First-principles data

Calculations on Sc8N5 (space group R-3m, rhombohedral) with r2SCAN meta-GGA yield a small-sphere absorption in water over the 400–700 nm range of 26 μm²/μm³ and a small-sphere absorption in water over the 700–1350 nm range of 9.8 μm²/μm³.